First-principles data

## monoclinic WCdSr2O6
r2SCAN results
one-dimensional rms displacement of Sr atoms at 298 K: 0.091 Å
one-dimensional rms displacement of Cd atoms at 298 K: 0.076 Å
one-dimensional rms displacement of W atoms at 298 K: 0.062 Å
one-dimensional rms displacement of O atoms at 298 K: 0.096 Å